Within r2SCANh, of the electrons alone, at long wavelengths, ScGa7P8 (F-43m) is found to have a birefringence of 0.000 and a refractive index of 3.004.

Rb2CdSiTe2Se2 (Fmm2) was studied in r2SCANh, of the electrons alone, at long wavelengths, where its birefringence equals 0.407 and its refractive index equals 2.222.